First-principles data

With r2SCAN+rVV10, we obtain for the reaction Ru(tmm)(CO)3 → Ru(tmm)(CO)2* + CO* (Ru(tmm)(CO)3 = tricarbonyl(trimethylenemethane)ruthenium) at a full inhibitor layer of phenylphosphonic acid (bound by PhPO3H2 → PC6H6O3* + ½ H2; 4.5 per nm²), less one molecule per cell, on bare (100) face of TiN (supercell area of 1.78 nm²) (remark: not checked against measurements) a ΔE, separated reactants → adsorbed products of 0.10 eV.
Calculations on the reaction O-H* + HfCpCl3 → O-Hf(C5H5)Cl2* + HCl (HfCpCl3 = trichloro(cyclopentadienyl)hafnium) at a full inhibitor layer of aniline (bound by aniline + OH* → C6H6N* + H2O; 4.2 per nm²) on a-HfO2 slab with 6.7 surface OH per nm² (supercell area of 1.19 nm²) with rev-vdW-DF2//r2SCAN+rVV10 (remark: not checked against measurements; one patch of a glass that a learned potential made) yield a ΔEr for non-interacting reactants going to non-interacting products of 2.43 eV.
Calculations on the reaction C6H13F3NSi* → C3H4F3* + C3H9NSi* at a full inhibitor layer of (dimethylamino)dimethyl(3,3,3-trifluoropropyl)silane (bound by SiMe2(C2H4CF3)(NMe2) → SiC6H13NF3* + CH3*; 1.3 per nm²) on W (110), bare (supercell area of 1.48 nm²) with r2SCAN+rVV10 (remark: this method missed its lab check on layers' densities and losses; the products may lie far above their lowest places) yield an E_rxn, adsorbed final state of 0.13 eV.
Calculations on the reaction C2H5S* → C2H5* + S* at a full inhibitor layer of diethyl disulfide (bound by Et2S2 → 2 C2H5S*; 2.7 per nm²) on Cu (111), bare (supercell area of 1.48 nm²) with RPBE//r2SCAN+rVV10 (remark: r2SCAN+rVV10 missed its lab check on layers' densities and losses; the products may lie far above their lowest places) yield an E_rxn, adsorbed final state of 0.69 eV.
With ωB97M-V//r2SCAN+rVV10, we obtain for the reaction O-H* + Ru(tmm)(CO)3 → O-Ru(CO)3(tmm·H)* (Ru(tmm)(CO)3 = tricarbonyl(trimethylenemethane)ruthenium) at a full inhibitor layer of (dimethylamino)trimethylsilane (bound by SiMe3(NMe2) + H* → SiC3H9* + C2H7N; 2.5 per nm²) on OH-terminated α-cristobalite SiO2(101) (single silanols, 4.9 OH/nm²) (supercell area of 1.63 nm²) (remark: not checked against measurements) a ΔE, separated reactants → adsorbed products of 0.65 eV.
Calculations on the reaction [O]* + Mo(cht)(CO)3 → [O]Mo(cht)(CO)2* + CO (Mo(cht)(CO)3 = tricarbonyl(cycloheptatriene)molybdenum) at a full inhibitor layer of acetic acid (bound by AcOH → C2H3O* + O* + ½ H2; 3.9 per nm²) on bare Mo(110) (1.54 nm² cell) with optB88-vdW//r2SCAN+rVV10 (remark: not checked against measurements) yield a ΔEr for non-interacting reactants going to non-interacting products of 0.81 eV.
With r2SCAN+rVV10, we obtain for the reaction Hf(NMe2)4 → C8H23HfN4* + H* (by C-H scission; Hf(NMe2)4 = tetrakis(dimethylamido)hafnium) at a full inhibitor layer of (dimethylamino)dimethyl(octyl)silane (bound by SiMe2(nOct)(NMe2) → SiC12H28N* + ½ H2; 1.9 per nm²), less one molecule per cell, on Ru (0001), bare (supercell area of 1.57 nm²) (remark: not checked against measurements; the inhibitors move aside, over an unknown barrier; the reference layer relaxed to a lower form) a ΔE, separated reactants → adsorbed products of -1.07 eV.